[GGA-PBEsol] SiGeO4 (space group P1), P1 order with 62% unlike pairs (remark: doubtful): ΔE relative to the P21 configuration = -12.93 meV atom⁻¹